First-principles data

r²SCAN+rVV10 gives LaScPtNiZn4 (Amm2) a formation energy of -0.51 eV/atom.
r²SCAN+SOC gives the (100) surface of Al5P2Sb3 (Imm2) (8.3 Å film) (remark: doubtful: it includes the strain energy of another functional's geometry) a surface energy of 0.69 J/m2.
DFT-PBEsol predicts that Mo₅Sc (C2/m) has a volume of 15.9 Å³/atom.
DFT-r2SCAN gives the (100) face of In₅Sr (Cmmm) (film 9.4 angstroms in thickness) a density of states within about 0.2 eV of the Fermi level of 0.538 states/eV per atom.